{"compound": "Sr6V5MoO18", "space_group": "P-3m1", "method": "r2SCAN", "E_f [eV/atom]": -3.0}
{"compound": "KTlSe", "space_group": "Pnma", "method": "r2SCAN+rVV10", "total magnetic moment per atom [Bohr magnetons per atom]": 0.0}
{"compound": "HfTa2As2Se", "space_group": "P-6m2", "method": "r2SCAN", "mean atomic volume [Å^3/atom]": 18}
{"compound": "K2BaBeI4Br2", "space_group": "Cmc21", "method": "r2SCAN", "density [g/cm3]": 3.60, "decomposition energy (negative if stable) [meV/atom]": 35, "cohesive energy [eV/atom]": 3.16}
{"compound": "antifluorite diberyllium carbide", "method": "r2SCAN+rVV10", "calculated energy gap [eV]": 1.5}
{"compound": "PtAl2Te4", "space_group": "I4/m", "method": "HSE06+D3", "mean atomic volume [Å^3/atom]": 27}
{"compound": "Sn4O2IBrF2", "space_group": "Pmna", "method": "r2SCAN", "mean atomic volume [Å^3/atom]": 21}
{"compound": "Rb2Ra5Pd2Te2", "space_group": "P-3m1", "method": "r2SCAN+rVV10", "density [g/cm3]": 5.02, "decomposition energy (negative if stable) [meV/atom]": 81, "cohesive energy [eV/atom]": 3.00, "density of states at the Fermi energy [per eV per atom]": 0.55}
{"compound": "chalcopyrite CuBS2", "system": "temperature: 300", "method": "HSE06", "κ_L,c (300 K, BTE, HSE06) [W/m-K]": 11.96}
{"compound": "HfTi2TaN4", "space_group": "P-3m1", "method": "r2SCAN", "modulus of rigidity (G) [GPa]": 197, "elastic modulus [GPa]": 486}
{"compound": "Si17C18", "space_group": "Cm", "method": "r2SCAN", "remark": "without LO-TO splitting", "highest Γ-point phonon frequency [cm⁻¹]": 964}
{"compound": "KAcS2", "space_group": "I4_1/amd", "method": "HSE06", "calculated E_g^dir [eV]": 3.50, "calculated fundamental gap including spin–orbit effects [eV]": 3.42}
{"compound": "Zn3BeSe4", "space_group": "P-43m", "system": "(310) surface", "method": "r2SCAN+rVV10", "γ_surf [J m⁻²]": 0.8}
{"compound": "Cu2SeS", "space_group": "P4/nmm", "method": "r2SCAN", "calculated energy gap [eV]": 0.0}
{"compound": "ZnSi7P2", "space_group": "P-4m2", "system": "carriers: electrons", "method": "HSE06", "smallest principal electron effective mass (HSE06) [m_e]": 0.40, "assured m*_DOS,e (HSE06) [m_e]": 0.73, "n-type Fermi surface complexity factor N_v*K* from HSE06": 3.2, "assured N_v*K* for electrons (HSE06)": 1.9, "HSE06 minimum direct CB1–CB2 splitting near the CBM [eV]": 0.01, "minimum direct CB1–CB2 splitting near the CBM (HSE06, up to 5 eV) [eV]": 0.01}
{"compound": "GaSiCN", "space_group": "P3m1", "method": "r2SCAN", "modulus of rigidity (G) [GPa]": 154, "elastic modulus [GPa]": 372}